{"formula": "clean Mo(110)", "case": "reaction C2H5S* → C2H5* + S* at a full inhibitor layer of ethanethiol (bound by EtSH → C2H5S* + ½ H2; 5.9 per nm²), supercell area of 1.54 nm²", "xc": "r2SCAN+rVV10", "S–C separation at the saddle point for the bond that breaks [Å]": 2.30, "TS imaginary frequency (lower bound) [cm^-1]": 296}